rev-vdW-DF2 gives SiH4 adsorbed on Ru/Si-terminated CsCl-type RuSi(110) precovered with 6.2 CO per nm² (0.97 nm² cell) (remark: it may split as it lands) a shortest Si–Ru bond length between adsorbate and surface of 2.50 Å, a shortest H–Ru bond length between adsorbate and surface of 1.71 Å and a longest intra-adsorbate Si-H bond length of 1.72 Å.